r²SCAN+U run on BiFeO3 (space group R-3) finished: principal EFG component V_zz at the Bi site = -46.8 ×10²¹ V/m², asymmetry parameter of the electric field gradient at Bi = 0.00, size of the Bi NMR quadrupolar coupling C_Q = 478 MHz, highest zero-field quadrupole resonance frequency of the Bi nuclei = 79.7 MHz, principal EFG component V_zz at the Fe site = 1.12 ×10²¹ V/m², asymmetry parameter of the electric field gradient at Fe = 0.29
r²SCAN+rVV10 run on Rb2AsH (space group Cmcm) finished: principal EFG component V_zz at the Rb site = -0.69 ×10²¹ V/m², asymmetry parameter of the electric field gradient at Rb = 0.39, size of the Rb NMR quadrupolar coupling C_Q = 2.24 MHz, highest zero-field quadrupole resonance frequency of the Rb nuclei = 1.15 MHz, principal EFG component V_zz at the As site = 28.4 ×10²¹ V/m², asymmetry parameter of the electric field gradient at As = 0.00
r²SCAN+U run on BiNi4O8 (space group R-3) finished: principal EFG component V_zz at the Bi site = -21.7 ×10²¹ V/m², asymmetry parameter of the electric field gradient at Bi = 0.02, size of the Bi NMR quadrupolar coupling C_Q = 222 MHz, highest zero-field quadrupole resonance frequency of the Bi nuclei = 36.9 MHz
r²SCAN+U run on CsRb2PuF6 (space group P21/c) finished: principal EFG component V_zz at the Cs site = -10.1 ×10²¹ V/m², asymmetry parameter of the electric field gradient at Cs = 0.17, size of the Cs NMR quadrupolar coupling C_Q = 0.840 MHz, highest zero-field quadrupole resonance frequency of the Cs nuclei = 0.179 MHz, principal EFG component V_zz at the Rb site = -3.85 ×10²¹ V/m², asymmetry parameter of the electric field gradient at Rb = 0.96
r2SCAN meta-GGA run on CrO(SeO4) (space group P-1) finished: principal EFG component V_zz at the Se site = -2.74 ×10²¹ V/m², asymmetry parameter of the electric field gradient at Se = 0.89
r²SCAN+U run on NaCu5O2(SeO3)2Cl3 (space group Pnma) finished: principal EFG component V_zz at the Na site = -1.25 ×10²¹ V/m², asymmetry parameter of the electric field gradient at Na = 0.41, size of the Na NMR quadrupolar coupling C_Q = 3.14 MHz, highest zero-field quadrupole resonance frequency of the Na nuclei = 1.61 MHz
r2SCAN meta-GGA run on Ni9Sn2Te (space group P4/mmm) finished: principal EFG component V_zz at the Sn site = -0.52 ×10²¹ V/m², asymmetry parameter of the electric field gradient at Sn = 0.00, principal EFG component V_zz at the Te site = 4.51 ×10²¹ V/m², asymmetry parameter of the electric field gradient at Te = 0.00
r²SCAN+U run on AcNiTcO6 (space group P312) finished: principal EFG component V_zz at the Tc site = 0.068 ×10²¹ V/m², asymmetry parameter of the electric field gradient at Tc = 0.00, size of the Tc NMR quadrupolar coupling C_Q = 0.212 MHz, highest zero-field quadrupole resonance frequency of the Tc nuclei = 0.035 MHz, principal EFG component V_zz at the O site = 2.91 ×10²¹ V/m², asymmetry parameter of the electric field gradient at O = 0.37